First-principles data

amorphous SiO₂ surface with an OH density of 4.1 nm⁻², reaction O-H* + Mo(C6H6)2 → O-Mo(C6H6)(C6H6·H)* at a full inhibitor layer of (dimethylamino)trimethylsilane (bound by SiMe3(NMe2) + H* → SiC3H9* + C2H7N; 2.8 per nm²), at a gas pressure of 10 Pa, in a 1.45 nm² simulation cell by transition-state theory on ωB97M-V//r2SCAN+rVV10 (remark: not checked against measurements; a spectator ligand has slipped on or left its metal; a structure isn't fully relaxed; one patch of a glass that a learned potential made; the product can fall back, so it assumes a further step that takes 1 s; the slab has a lower form; with estimated vibrations) → log10 of the net rate per site in s⁻¹, ignoring competing reactions (150 °C) -35.8, log10 of the net rate per site in s⁻¹, ignoring competing reactions (250 °C) -31.6, log10 of the net rate per site in s⁻¹, ignoring competing reactions (350 °C) -28.8
amorphous Al2O3 with 7.2 OH per nm², reaction AsH3 → AsH2* + H*, 1.11 nm² cell, gas at 10 Pa by transition-state theory on ωB97M-V//r2SCAN+rVV10 (remark: r2SCAN+rVV10 missed its lab check on sticking probabilities; one patch of a glass that a learned potential made; the product can fall back, so it assumes a further step that takes 1 s; the slab has a lower form; with estimated vibrations) → log10 of the net rate per site in s⁻¹, ignoring competing reactions (150 °C) -29.0, log10 of the net rate per site in s⁻¹, ignoring competing reactions (250 °C) -25.6, log10 of the net rate per site in s⁻¹, ignoring competing reactions (350 °C) -23.2, log10 of the net rate per site in s⁻¹, ignoring competing reactions (450 °C) -21.5